At the HISS level, a regular Hf atom (as a self-trapping site) near the interface of HfO2/SiO2 on Si(001) (model 2) (0.5 Å into the amorphous SiO2 from interface 2, the first interface of SiO2 with HfO2, at a site bonded to 5 O) (remark: one site in one model; shallow levels aren't counted) shows a stable charge q for EV ≤ EF ≤ EC of Si of 0.00 e.
According to TASK, a regular Si-Si bond with added H and F near the interface of SiO2 on Si(001) (model 3) (1.6 Å into the Si from interface 1) (remark: one site in one model; shallow levels aren't counted; its depth differs with its charge) has a stable charge q for EV ≤ EF ≤ EC of Si of 0.00 e.